Simulation summary

Ti vacancy in a stack of amorphous HfO2 between TiN(001) electrodes with 5.2 more O per nm², interface 1, electrode-side interfacial plane, coordination 5 N + 1 O, 8.6×10^13 cm^-2
functional: DFT (PBEsol)
remark: one site in one model; includes another atom's leaving its site; not checked against measurements
formation energy at the electrode's Fermi level (against hcp Ti): 5.02 eV

oxygen vacancy in a stack of a-Ta2O5 between two TiN(001) electrodes, 2.1 Å from the outermost electrode layer at interface 1, site with 2 Ta + 1 Ti nearest neighbours, areal density 8.6×10¹³ cm⁻²
functional: HSE06 hybrid DFT
remark: one site in one model; not checked against measurements
formation energy at the metal gate Fermi level, chemical potential from O2 molecules: 5.71 eV
energy to scavenge this O into the electrode by exchange with an inner N, which moves towards or into the interface (ΔE < 0 favourable): 6.59 eV
gettering energy of this site's O at pre-existing N vacancies in the electrode (negative = favorable): 1.54 eV
energy to move O from this site to the nearer interface (negative if favorable): 2.42 eV

Al on Si's site in a stack of amorphous SiO2 between TiN(001) electrodes with 1.7 more O per nm², 10.4 Å from the electrode's outer plane at interface 2, in the amorphous SiO2, at a site bonded to 4 O, 8.6×10¹³ per cm²
functional: LAK
remark: one site in one model; a lone defect's would differ; not checked against measurements
formation energy at the electrode's Fermi level (against fcc Al and Si): -0.04 eV

interstitial O in a stack of orthorhombic Hf0.5Zr0.5O2 between W(001) electrodes with 6.0 more O per nm², N = 7.5×10¹³ cm⁻², inside the electrode at 3.0 Å from interface 1
functional: LAK
remark: one site in one model; includes a wider rearrangement of the stack; far spins add noise; not checked against measurements
formation energy at the metal gate Fermi level, chemical potential from O2 molecules: 0.30 eV

interstitial O in a stack of amorphous HfO2 between Ti3AlC(001) electrodes, 1.2 Å from the electrode's outer plane at interface 1, 7.2×10¹³ per cm²
functional: LAK
remark: one site in one model; far spins add noise; not checked against measurements
formation energy at the metal gate Fermi level, chemical potential from O2 molecules: -4.71 eV

Al on Mo's site in a stack of monoclinic HfO2(010) between Mo(110) electrodes with 5.6 more O per nm², interface 1, electrode-side interfacial plane, coordination 9 Mo + 2 O, 9.4×10^13 cm^-2
functional: LAK
remark: one site in one model; not checked against measurements
formation energy at the electrode's Fermi level (against fcc Al and bcc Mo): -1.12 eV

Nb on Hf's site in a stack of amorphous HfO2 between Ru(0001) electrodes, 2.5 Å from the electrode's outer plane at interface 1, at a site bonded to 5 O + 3 Ru, 10.5×10¹³ per cm²
functional: HSE06 hybrid DFT
remark: one site in one model; run without spin; a hybrid's energy for a metal is a doubtful reference; not checked against measurements
formation energy at the electrode's Fermi level (against bcc Nb and hcp Hf): 2.44 eV

interstitial H in a stack of amorphous Al2O3 between W(110) electrodes with 6.2 more O per nm², 1.2 Å from the electrode's outer plane at interface 1, 8.8×10¹³ per cm²
functional: DFT (PBEsol)
remark: one site in one model; not checked against measurements
formation energy at the metal gate Fermi level, chemical potential from H2 molecules: -0.68 eV

interstitial N in a W(110)/m-HfO2(010)/W(110) stack, 1.3 Å from the outermost atomic plane of the electrode at interface 1, 9.4×10¹³ cm⁻²
functional: LAK
remark: one site in one model; not checked against measurements
formation energy at the metal gate Fermi level, chemical potential from N2 molecules: -2.55 eV

interstitial O in the stack W(110)/amorphous SiO2/W(110), with 1.8 additional O/nm², 1.2 Å from the outermost atomic plane of the electrode at interface 1, 8.8×10¹³ cm⁻²
functional: LAK
remark: one site in one model; not checked against measurements
formation energy at the metal gate Fermi level, chemical potential from O2 molecules: -4.12 eV

La at Hf's lattice site in an m-HfO2(001) stack between TaC(001) electrodes, site in the monoclinic-phase HfO2 film with 7 O bonds, 8.4 Å from the electrode's outermost plane at interface 1, 7.5×10¹³ cm⁻²
functional: HSE06 hybrid DFT
remark: one site in one model; a hybrid's energy for a metal is a doubtful reference; not checked against measurements
E_form at the electrode E_F vs. dhcp La and hcp Hf: 0.18 eV

N on O's site in a stack of monoclinic ZrO2(010) between TiN(001) electrodes with 5.5 more O per nm², 4.6 Å from the electrode's outer plane at interface 1, in the monoclinic ZrO2, at a site bonded to 3 Zr, 9.2×10¹³ per cm²
functional: HSE06 hybrid DFT
remark: one site in one model; not checked against measurements
defect formation energy at the electrode Fermi level, referenced to N2 and O2 molecules: 3.92 eV